Simulation summary

Y4BiTe3 (I4/mmm, No. 139) by DFT (PBEsol) → magnetic moment 0.0 μB/atom
Sc2Hf3Ge4 (P2_1/c, No. 14) by r2SCAN+rVV10 → magnetic moment 0.0 μB/atom
Ag2ZnSiSe4 (Pmn2_1, No. 31) by HSE06 hybrid DFT → magnetic moment 0.0 μB/atom
Pb3SnSe4 (Pm-3m, No. 221) by r2SCAN+rVV10 → magnetic moment 0.0 μB/atom
Li4MgAl (Immm, No. 71) by r2SCAN+rVV10 → magnetic moment 0.0 μB/atom
yttrium iridate (Y2Ir2O7) (Fd-3m, No. 227) by r2SCAN+rVV10 → magnetic moment 0.2 μB/atom
Ca7Ru16VO48 (P-31m, No. 162) by r2SCAN meta-GGA (remark: the magnetic order is undecided) → magnetic moment 0.0 μB/atom
SrCdO2 (R-3m) by r2SCAN+rVV10 → magnetic moment 0.0 μB/atom
Ta2NbTe6 (C2/m) by r2SCAN+D4 → magnetic moment 0.0 μB/atom
La3Au9In2 (Immm, No. 71) by r2SCAN meta-GGA → magnetic moment 0.0 μB/atom
layered perovskite Ca3Ti2O7 by HSE06 hybrid DFT → magnetic moment 0.0 μB/atom
Y2Ge2O7 (P21/c) by r2SCAN+rVV10 → magnetic moment 0.0 μB/atom
ScMoN2 (Pnma, No. 62) by r2SCAN meta-GGA → magnetic moment 0.0 μB/atom
SiAs4Se8 (P-4) by r2SCAN+rVV10 → magnetic moment 0.0 μB/atom
lutetium digermanate (Lu2Ge2O7) (C2/m, No. 12) by r2SCAN meta-GGA → magnetic moment 0.0 μB/atom
titanium diarsenide (TiAs2) (Pnnm, No. 58) by r2SCAN meta-GGA → magnetic moment 0.0 μB/atom
CdSe (Fm-3m) by r2SCAN meta-GGA → magnetic moment 0.0 μB/atom
B3 aluminum monophosphide by r2SCAN+rVV10 → magnetic moment 0.0 μB/atom
Mg18Zn8FeO27 (C2/m) by r2SCAN meta-GGA (remark: the magnetic order is undecided) → magnetic moment 0.1 μB/atom
SrCa(CO3)2 (P21/m) by r2SCAN meta-GGA → magnetic moment 0.0 μB/atom
ZrSnO4 (Cmmm) by r2SCAN0 → magnetic moment 0.0 μB/atom
ScNbSb (I4/mmm, No. 139) by r2SCAN meta-GGA → magnetic moment 0.0 μB/atom
Y5Co2Au (I4/mcm) by r2SCAN meta-GGA → magnetic moment 0.0 μB/atom
SmZnPO (R-3m, No. 166) by r2SCAN+rVV10 (remark: 4f moments left out) → magnetic moment 0.0 μB/atom
ordered Hg0.75Cd0.25Te (P-43m, No. 215) by HSEsol → magnetic moment 0.0 μB/atom
Cs2CdSe2 (Ibam, No. 72) by rev-vdW-DF2 → magnetic moment 0.0 μB/atom
Ca2CuGa (P2_1/m, No. 11) by r2SCAN+rVV10 → magnetic moment 0.0 μB/atom
CuAu3 (I4/mmm) by r2SCAN meta-GGA → magnetic moment 0.0 μB/atom
CaTiN2 (P4/nmm) by r2SCAN meta-GGA → magnetic moment 0.0 μB/atom
Ba24MnMo7O48 (P1, No. 1) by r2SCAN meta-GGA (remark: the magnetic order is undecided) → magnetic moment 0.0 μB/atom
Mn5Al (P-3m1, No. 164) by r2SCAN meta-GGA → magnetic moment 0.6 μB/atom
Sc4O5 (I4/m) by r2SCAN meta-GGA → magnetic moment 0.0 μB/atom